{"formula": "AuPdV", "sg": "I4mm", "xc": "r²SCAN", "net magnetic moment μ [μ_B/atom]": 0.0}
{"formula": "PtPdCoV", "sg": "I-4m2", "xc": "r²SCAN", "net magnetic moment μ [μ_B/atom]": 0.1}
{"formula": "Ti3Pd", "sg": "Pm-3n", "xc": "r²SCAN", "net magnetic moment μ [μ_B/atom]": 0.1}
{"formula": "Au₅Pd₂Mn₂", "sg": "Cc", "xc": "r²SCAN", "net magnetic moment μ [μ_B/atom]": 0.0}
{"formula": "Eu₂H₃Br", "sg": "P-3m1", "xc": "r²SCAN", "net magnetic moment μ [μ_B/atom]": 2.3}
{"formula": "Ta₃GdO₉", "sg": "C2/m", "xc": "r²SCAN", "net magnetic moment μ [μ_B/atom]": 0.0}
{"formula": "CaNi4P2", "sg": "R-3m", "xc": "r²SCAN", "net magnetic moment μ [μ_B/atom]": 0.2}
{"formula": "Mn(NO3)2", "sg": "Pa-3", "xc": "r2SCAN+U", "net magnetic moment μ [μ_B/atom]": 0.0}
{"formula": "AgNaCs₂F₆", "sg": "Fm-3m", "xc": "r²SCAN", "net magnetic moment μ [μ_B/atom]": 0.0}
{"formula": "Cs2V2O(PO4)2", "sg": "P-1", "xc": "r2SCAN+U", "net magnetic moment μ [μ_B/atom]": 0.0}
{"formula": "Ir₄NiCa₁₅O₂₄", "sg": "C2", "xc": "r2SCAN+U", "net magnetic moment μ [μ_B/atom]": 0.0}
{"formula": "PbCu₆O₈Se₂Cl₅", "sg": "C2/m", "xc": "r2SCAN+rVV10", "net magnetic moment μ [μ_B/atom]": 0.0}